Simulation summary

We ran r2SCAN with semicore states on a Ga atom (bonded to 5 O at 1.89 to 2.13 Å) in amorphous In-Ga-Zn oxide (In:Ga:Zn = 2:3:1) (defect-free, quenched sample 5) (remark: such values missed their lab check; a learned potential made the glass) and found that its ⁷¹Ga NMR quadrupolar coupling parameter C_Q is 10.2 MHz.

When a Ga atom (bonded to 4 O; 3.38 Å from the defect) at an O vacancy with two H 4.0 and 5.8 Å away (charge +2; as one H on metal and a hydroxyl; the missing O was bonded to 3 Ga; the metals nearest to the vacant site are Ga at 2.1 Å, Ga at 2.2 Å, Ga at 2.6 Å, Ga at 2.8 Å and Ga at 3.0 Å) in amorphous In-Ga mixed oxide with a molar In-to-Ga ratio of 1:5 is calculated with HSE06 on r2SCAN geometries (remark: such values missed their lab check; a learned potential made the glass; includes a lasting rearrangement of the glass), the ⁷¹Ga NMR quadrupolar coupling parameter C_Q is 12.4 MHz.

We ran LAK on r2SCAN geometries on a Ga atom (bonded to 4 O; 3.95 Å from the defect) at an O vacancy (charge 0; the missing O was bonded to 2 Ga; nearest metals Ga at 1.4 Å, Ga at 1.6 Å, Ga at 2.7 Å, Ga at 3.6 Å and Ga at 3.6 Å) in am-Ga2O3 (remark: such values missed their lab check; a learned potential made the glass) and found that its ⁷¹Ga NMR quadrupolar coupling parameter C_Q is -16.6 MHz.

We ran HSE06 on r2SCAN geometries on a Ga atom (bonded to 4 O; 3.36 Å from the defect) at interstitial H (charge +1; as a hydroxyl; nearest metals Ga at 2.4 Å, Ga at 2.4 Å, Ga at 2.5 Å, Ga at 2.9 Å and Zn at 3.1 Å) in amorphous Ga-Zn mixed oxide with a molar Ga-to-Zn ratio of 5:1 (remark: such values missed their lab check; a learned potential made the glass) and found that its ⁷¹Ga NMR quadrupolar coupling parameter C_Q is 27.4 MHz.

When a Ga atom (bonded to 4 O; 3.41 Å from the defect) at interstitial H (charge -1; as H on metal; nearest metals Ga at 1.5 Å, Ga at 3.3 Å, Zn at 3.3 Å, Ga at 3.3 Å and Ga at 3.4 Å) in amorphous Ga-Zn mixed oxide with a molar Ga-to-Zn ratio of 2:1 is calculated with LAK on r2SCAN geometries (remark: such values missed their lab check; a learned potential made the glass; usually not the lowest form at this charge; includes a lasting rearrangement of the glass; the sign means little, as η is near 1), the ⁷¹Ga NMR quadrupolar coupling parameter C_Q is -21.5 MHz.

When a Ga atom (neighbours O at 1.87, 1.88, 1.92, 1.97 and 2.06 Å; nearest metal Ga at 2.87 Å; 2.35 Å from the defect) at interstitial H (charge +1; as a hydroxyl; nearest metals Ga at 2.3 Å, Ga at 2.4 Å, In at 2.8 Å, Ga at 3.0 Å and Ga at 3.0 Å) in amorphous In-Ga mixed oxide with a molar In-to-Ga ratio of 1:2 is calculated with HSE06 on r2SCAN geometries (remark: such values missed their lab check; a learned potential made the glass), the ⁷¹Ga NMR quadrupolar coupling parameter C_Q is -18.3 MHz and the EFG asymmetry parameter η is 0.17.

We ran LAK on r2SCAN geometries on a Ga atom (bonded to 5 O; to 4 O without the defect; 2.39 Å from the defect) at an O vacancy (charge +2; the missing O was bonded to 1 Ga and 2 Zn; nearest metals Zn at 1.9 Å, Ga at 2.4 Å, Zn at 2.4 Å, Ga at 2.7 Å and Zn at 2.8 Å) in amorphous Ga-Zn mixed oxide with a molar Ga-to-Zn ratio of 1:1 (remark: such values missed their lab check; a learned potential made the glass) and found that its ⁷¹Ga NMR quadrupolar coupling parameter C_Q is -24.2 MHz.